Calculated properties

With r²SCAN+rVV10//rev-vdW-DF2, we obtain for solid Yb2(C5H5)4(NH2)2 (molecular crystal, space group I222) (remark: the same calculation in rev-vdW-DF2 missed its lab check on differences between like compounds; melting and decomposition are ignored) a log10(p_vap/Pa) at 25 °C of -9.9, a log10(p_vap/Pa) at 200 °C of -0.2, a log10(p_vap/Pa) at 250 °C of 1.4, a log10(p_vap/Pa) at 300 °C of 2.6 and a T_sub at a vapor pressure of 1 Torr of 552 K.

Calculations on the ligand transfer F* + AlCl2(CH3) → Cl* + AlFCl(CH3), which hands Cl to a top Al atom (originally bonded to 3 O and 3 F) on fluorinated α-phase Al2O3(0001) with 15.3 F per square nanometre (lateral cell area of 1.37 nm²) with r²SCAN+rVV10 (remark: not checked against measurements; a surface atom is also pulled from its site; the product has a lower form) yield a ΔEr from isolated reactants to desorbed products of 2.63 eV and a product desorption energy of 1.83 eV.